Calculated properties

At the rev-vdW-DF2//r²SCAN+rVV10 level, the etch step *HfBr2 + HBr(g) → *HfBr2-Br + H (on 1 O), where Br is shared with Hf (HBr splitting its H-Br bond; once the site has reacted with 2 HBr) on clean m-HfO2(001) (1.06 nm² cell) (remark: not checked against measurements; other bonds change too; the product isn't quite the equation's; the surface is metastable, as it has a lower form) shows a reverse activation energy of 0.98 eV.
According to r²SCAN+rVV10, V_O near the a-SiO2/1L-MoS2 interface (4.5 Å into the amorphous SiO2 from interface 1, total charge 0, reaction: Si-Si + H2O → Si-OH + H-Si) (remark: one path at one site in one model; may include a change elsewhere in the stack; the products have a lower arrangement; not checked against measurements) has a reverse activation energy of 2.74 eV.